DFT results

Ti3SiO8 in P2/m, #10, under biaxial strain of -1.2% in the (001) plane by DFT-PBEsol -> cell volume per atom 9.6 A^3/atom
Cd3Hg2ZnTe6 (cadmium mercury zinc telluride) in P3m1, #156 by DFT-r2SCAN -> cell volume per atom 34.2 A^3/atom
MgNiZn in Imma by DFT (LDA) -> cell volume per atom 13.7 A^3/atom
Al2Ti4CN in P-3m1, #164 by SevenNet-0 (machine-learned potential) -> cell volume per atom 13.6 A^3/atom
TaAl2 in P6222, at 8 GPa by AM05 -> cell volume per atom 15.6 A^3/atom
W2Mo intermetallic in Fmmm, #69 by PET-MAD-S 1.6 (machine-learned potential) -> cell volume per atom 15.9 A^3/atom
MnCoPtNi in Pmmm by DFT (LDA) -> cell volume per atom 11.5 A^3/atom
Li2TaNbO6 (lithium tantalum niobium oxide) in R3, #146 by DFT-PBEsol -> cell volume per atom 11.1 A^3/atom
BAlP2 in P3m1, #156 by DFT-PBEsol -> cell volume per atom 15.8 A^3/atom
beta-indium monoselenide by rev-vdW-DF2 -> cell volume per atom 30.6 A^3/atom
SiGe in P63/mmc by SevenNet-l3i5 (machine-learned potential) -> cell volume per atom 18.0 A^3/atom
InGaAl2N4 (indium gallium aluminum nitride) in Pm, #6 by DFT-PBEsol -> cell volume per atom 11.8 A^3/atom
W2MoO9 (tungsten molybdenum oxide) in P4/mmm, #123, pressure: 5 GPa by DFT-PBE -> cell volume per atom 13.7 A^3/atom
Cu3In3Sn2 intermetallic in P4mm, #99 by DFT-r2SCAN -> cell volume per atom 20.0 A^3/atom
CoPt2RuSi4 (cobalt platinum ruthenium silicide) in Pm, #6 by DFT-r2SCAN -> cell volume per atom 13.8 A^3/atom
Au4InBi intermetallic in R3, #146 by DFT-r2SCAN -> cell volume per atom 20.8 A^3/atom